silicon (100)-(2×1) with a single chlorine on each dimer atom, etch step Cl(g) → Cl (on the site's own Si), with the surface's Ge-Si (the named bond) parted (the first reaction of Cl• near the Si-Ge back bond of (*Ge)(*Si)SiCl2; once the site has reacted with 1 Cl2; Ge in place of one of the site's Si neighbours), in-plane supercell area: 1.18 nm2; transition-state theory on RPBE//r2SCAN+rVV10 (remark: r2SCAN+rVV10 missed its lab check on barriers; another bond may react more easily; includes the strain of a crowded layer; semilocal DFT tends to lower or remove radicals' barriers; the path was followed in a higher electronic state; the saddle may be that of another motion); log10 of the rate constant (s⁻¹) from the adsorbed state at 25 °C 6.8; log10 of the rate constant (s⁻¹) from the adsorbed state at 250 °C 9.1
stepped Si(001)-(2×1) with rebonded SB steps, H-terminated except at the reaction site, reaction PH3(g) → PH2* + H* (dissociative adsorption; PH2 goes to the Si atom and H to the Ge atom) at two neighbouring rebonded atoms at a step's foot (bare Si and bare Ge), 4.73 nm² simulation cell; transition-state theory on RPBE//r2SCAN+rVV10 (remark: r2SCAN+rVV10 missed its lab check on barriers); log10 of the rate constant in s⁻¹ from the adsorbed state at 400 °C 11.2; log10 of the rate constant in s⁻¹ from the adsorbed state at 600 °C 11.5; log10 of the rate constant in s⁻¹ from the adsorbed state at 800 °C 11.6; log10 of the rate constant in s⁻¹ from the adsorbed state at 1000 °C 11.7
adsorbate-free W(110), reaction N2H4 → NH2* + NH2* (dissociative adsorption), 1.13 nm² simulation cell; transition-state theory on rev-vdW-DF2//r2SCAN+rVV10 (remark: r2SCAN+rVV10 missed its lab check on barriers); log10 of the rate constant in s⁻¹ from the adsorbed state at 100 °C 11.1; log10 of the rate constant in s⁻¹ from the adsorbed state at 200 °C 11.6; log10 of the rate constant in s⁻¹ from the adsorbed state at 300 °C 11.9; log10 of the rate constant in s⁻¹ from the adsorbed state at 400 °C 12.2
β-Si3N4 (0001) surface with NH2 and NH densities of 6.0 and 6.0 nm⁻², respectively, reaction N-H* + N-HfCl3* → (N)2HfCl2* + HCl (later ligand exchange; following N-H* + HfCl4 → N-HfCl3* + HCl; the grafted Hf is bonded to one N and three NH2 of the surface), 1.50 nm² simulation cell; transition-state theory on r2SCAN+rVV10 (remark: this method missed its lab check on barriers; the products lie above the transition state); decadic logarithm of the kinetic constant for passing over the barrier, k in s⁻¹, at 100 °C -0.9; decadic logarithm of the kinetic constant for passing over the barrier, k in s⁻¹, at 200 °C 2.3; decadic logarithm of the kinetic constant for passing over the barrier, k in s⁻¹, at 300 °C 4.4; decadic logarithm of the kinetic constant for passing over the barrier, k in s⁻¹, at 400 °C 5.9
hydroxylated α-cristobalite SiO2(101) with 4.9 single silanols per nm², reaction O-SiPh(OMe)2* + H2O → O-SiPh(OH)(OMe)* + MeOH (co-reactant's ligand exchange; following O-H* + SiPh(OMe)3 → O-SiPh(OMe)2* + MeOH; the grafted Si is bonded to one O of the surface), 1.63 nm² simulation cell; transition-state theory on HSE06-D3(BJ)//r2SCAN+rVV10 (remark: r2SCAN+rVV10 missed its lab check on barriers; a higher saddle may lie on the way); log10 of the rate constant in s⁻¹ from the adsorbed state at 300 °C -0.5; log10 of the rate constant in s⁻¹ from the adsorbed state at 400 °C 1.2
hydroxylated monoclinic HfO2(-111) with 2.3 terminal and 2.3 bridging OH/nm², reaction O-H* + (O)2Hf(C5H5)(NMe2)* → (O)3Hf(C5H5)* + HNMe2 (later ligand exchange; following O-H* + HfCp(NMe2)3 → O-Hf(C5H5)(NMe2)2* + HNMe2 and then O-H* + O-Hf(C5H5)(NMe2)2* → (O)2Hf(C5H5)(NMe2)* + HNMe2; the grafted Hf is bonded to three O of the surface), 1.31 nm² simulation cell; transition-state theory on rev-vdW-DF2//r2SCAN+rVV10 (remark: r2SCAN+rVV10 missed its lab check on barriers; the products lie above the transition state); decadic logarithm of the kinetic constant for passing over the barrier, k in s⁻¹, at 100 °C -3.1; decadic logarithm of the kinetic constant for passing over the barrier, k in s⁻¹, at 200 °C 0.4; decadic logarithm of the kinetic constant for passing over the barrier, k in s⁻¹, at 300 °C 2.6; decadic logarithm of the kinetic constant for passing over the barrier, k in s⁻¹, at 400 °C 4.2
Ge(001) 2×1 surface without co-adsorbates, reaction SiH2Cl* → SiH2* + Cl* (decomposition of an adsorbed fragment; the group's Cl moves to a surface Ge atom that is bonded to its site, and its Si atom bonds to a surface Ge atom that is bonded to its site) at neighbouring atoms of two dimers in one row (Ge-SiH2Cl and Ge-Cl), 2.56 nm² simulation cell; transition-state theory on RPBE//r2SCAN+rVV10 (remark: r2SCAN+rVV10 missed its lab check on barriers); decadic logarithm of the kinetic constant for passing over the barrier, k in s⁻¹, at 300 °C 6.2; decadic logarithm of the kinetic constant for passing over the barrier, k in s⁻¹, at 400 °C 7.2; decadic logarithm of the kinetic constant for passing over the barrier, k in s⁻¹, at 500 °C 7.8
H-covered silicon (001) surface with 2×1 periodicity, apart from the reaction site, containing one Ga atom in the nearest like top-layer site not bonded to the reaction site, reaction Cl* + H* → HCl(g) (recombinative desorption) at the two atoms of one dimer (Si-Cl and Si-H), bare Ga (no H), cell area 2.36 nm²; transition-state theory on rev-vdW-DF2//r2SCAN+rVV10 (remark: r2SCAN+rVV10 missed its lab check on barriers; the products lie above the transition state; the saddle may be that of another motion); decadic logarithm of the kinetic constant for passing over the barrier, k in s⁻¹, at 400 °C -4.2; decadic logarithm of the kinetic constant for passing over the barrier, k in s⁻¹, at 600 °C 0.2; decadic logarithm of the kinetic constant for passing over the barrier, k in s⁻¹, at 800 °C 3.0; decadic logarithm of the kinetic constant for passing over the barrier, k in s⁻¹, at 1000 °C 4.9